We ran r²SCAN on the (121) surface of Sc3Ni4Ge4 in Immm (ending in Ni over Ge) and found that its outer atoms move out from slab middle (Ni) is -0.29 Å.